Simulation summary

ClF₃ on a (2×1)-O overlayer at threefold hollows on Mo(110), θ_O = 1/2 ML (coverage 0.89 per nm², reacted: split into Cl (on Mo) and 3 × F (on Mo), 3 Cl-F bonds opened) was studied in vdW-DF2, where its shortest bond from adsorbate Cl to surface Mo equals 2.54 Å.